DFT results

Task: estimate the r2SCAN+rVV10 result for tetragonal BeMgH4 (I41/amd).
Answer: pressure derivative of the average refractive index (dn/dP) 3.35 10⁻³ per GPa, maximum stress-optic constant C 3.59 per TPa, maximum acousto-optic figure of merit M2 for longitudinal waves 0.96 10⁻¹⁵ s³/kg and maximum Brillouin figure of merit n⁷p²/(ρv) 108 10⁻⁹ m² s/kg

Q: What does DFT (r2SCAN) give for monoclinic AlCu3GeS5 (Cc)?
A: The pressure derivative of the average refractive index (dn/dP) is -11.13 10⁻³ per GPa, the maximum stress-optic constant C is 37.17 per TPa, the maximum acousto-optic figure of merit M2 for longitudinal waves is 58.76 10⁻¹⁵ s³/kg and the maximum Brillouin figure of merit n⁷p²/(ρv) is 596.9 10⁻⁹ m² s/kg.

Task: estimate the DFT (r2SCAN) result for cubic V3Al2Na3O12 (Ia-3d).
Answer: pressure derivative of the average refractive index (dn/dP) 2.72 10⁻³ per GPa, maximum stress-optic constant C 3.40 per TPa, maximum acousto-optic figure of merit M2 for longitudinal waves 0.60 10⁻¹⁵ s³/kg and maximum Brillouin figure of merit n⁷p²/(ρv) 62.2 10⁻⁹ m² s/kg

Q: What does r2SCAN+rVV10 give for monoclinic NaGeNbO5 (P21/c)?
A: The pressure derivative of the average refractive index (dn/dP) is 5.30 10⁻³ per GPa, the maximum stress-optic constant C is 12.64 per TPa, the maximum acousto-optic figure of merit M2 for longitudinal waves is 19.59 10⁻¹⁵ s³/kg and the maximum Brillouin figure of merit n⁷p²/(ρv) is 532 10⁻⁹ m² s/kg.

Q: What does r2SCAN+rVV10 give for orthorhombic Li2SiS3 (Cmc21)?
A: The pressure derivative of the average refractive index (dn/dP) is 12.83 10⁻³ per GPa, the maximum stress-optic constant C is 6.41 per TPa, the maximum acousto-optic figure of merit M2 for longitudinal waves is 4.33 10⁻¹⁵ s³/kg and the maximum Brillouin figure of merit n⁷p²/(ρv) is 318 10⁻⁹ m² s/kg.

Q: What does DFT (r2SCAN) give for chalcopyrite ZnGeAs2 (I-42d)?
A: The pressure derivative of the average refractive index (dn/dP) is -37.27 10⁻³ per GPa, the maximum stress-optic constant C is 20.76 per TPa, the maximum acousto-optic figure of merit M2 for longitudinal waves is 112.89 10⁻¹⁵ s³/kg and the maximum Brillouin figure of merit n⁷p²/(ρv) is 4504.1 10⁻⁹ m² s/kg.

Q: What does r2SCAN+rVV10 give for DyInI3Br (P21/c)?
A: The pressure derivative of the average refractive index (dn/dP) is 103.32 10⁻³ per GPa, the maximum stress-optic constant C is 50.36 per TPa, the maximum acousto-optic figure of merit M2 for longitudinal waves is 281.50 10⁻¹⁵ s³/kg and the maximum Brillouin figure of merit n⁷p²/(ρv) is 1884.2 10⁻⁹ m² s/kg.

Q: What does r2SCAN+rVV10 give for monoclinic BaI2O6 (Cc)?
A: The pressure derivative of the average refractive index (dn/dP) is 33.31 10⁻³ per GPa, the maximum stress-optic constant C is 14.5 per TPa, the maximum acousto-optic figure of merit M2 for longitudinal waves is 56.41 10⁻¹⁵ s³/kg and the maximum Brillouin figure of merit n⁷p²/(ρv) is 830.2 10⁻⁹ m² s/kg.